As1 Ga2 In2 Sb3 (space group R3̄m) by r2SCAN+D3(BJ)-ATM => volume 24 Å³/atom